DFT results

Pt2Zn3 [P6_3/mmc] by PET-OMat-S (machine-learned potential) => lowest optical phonon at the zone centre (negative if imaginary) 42.39 cm⁻¹
BiSbTe3, sheet by DFT (PBEsol) => lowest optical phonon at the zone centre (negative if imaginary) 42.81 cm⁻¹
Ti2SiGe [C2/m] by DFT-LDA => lowest optical phonon at the zone centre (negative if imaginary) 39.68 cm⁻¹
CuAl3 [P4/mmm] by DFT (PBEsol) => lowest optical phonon at the zone centre (negative if imaginary) 97.66 cm⁻¹